DFT results

r2SCAN gives Ba3Si2 [P43212] an elastic shear modulus of 17.2 GPa, a Young's modulus of 43.8 GPa, a Poisson ratio of 0.28, a calculated density of 4.60 g/cm³, a bulk modulus of elasticity of 32.3 GPa and an elastic anisotropy (universal index) of 0.56. r2SCAN+rVV10 gives rhombohedral CsTa₄S₈ [R3̄m, #166] an E_f of -1.26 eV/atom. r2SCAN+U predicts that triclinic V₄O₇F₅ [P1, #1] has an average Bader charge of V of 2.39 e, an average Bader charge of O of -0.87 e and an average Bader charge of F of -0.70 e. r2SCAN+rVV10 gives Ba6Rh2PBr3 [C2/m] a VB1–VB2 splitting of 0.31 eV.